glassy GeO2, reaction Ge-O + HF → Ge-F + H-O of one molecule with one Ge-O bond, at one 1.76 Å bond picked as typical, with the attacked Ge bonded to O at 1.75, O at 1.76, O at 1.77 and O at 1.77 Å, and the leaving O to 2 Ge at an angle of 126° to the bond, before the molecule comes
functional: r²SCAN+rVV10
remark: a learned potential made the glass
atoms-in-molecules (AIM) charge on the Ge undergoing attack: 2.48 e
Bader effective charge of the departing O atom: -1.25 e

glassy GeS2, reaction Ge-S + H2O → Ge-OH + H-S of one molecule with one Ge-S bond, at a representative 2.22 Å Ge–S bond, attacked Ge coordinated by 4 S, leaving S by 2 Ge, Ge–S–Ge angle 100°, before adsorption of the molecule
functional: r²SCAN+rVV10
remark: a learned potential made the glass
atoms-in-molecules (AIM) charge on the Ge undergoing attack: 1.38 e
Bader effective charge of the departing S atom: -0.67 e